Task: estimate the r²SCAN result for orthorhombic CuZn2Al (space group Pmm2).
Answer: cell volume per atom 14 Å³ per atom

Q: What does r²SCAN give for rhombohedral MgLu2HfO6 (space group R-3) (at the lattice parameters of MgLa2HfO6)?
A: The average nearest-neighbor distance ⟨dNN⟩ is 2.145 angstrom and the average of the 3 shortest interatomic distances from the Lu site is 2.220 angstrom.

Task: estimate the PBEsol+D3 result for triclinic Be4Br6ICl (space group P1) (remark: doubtful).
Answer: hole effective mass (harmonic mean over directions) 4.619 m₀

Q: What does r²SCAN give for tetragonal ScInN2 (space group P4/nmm)?
A: The hole effective mass (harmonic mean over directions) is 0.508 m₀, the Voigt–Reuss–Hill shear modulus is 126.9 GPa, the E_Hill is 313.6 GPa, the stiffness matrix element C11 is 385.5 GPa and the stiffness matrix element C12 is 74.63 GPa.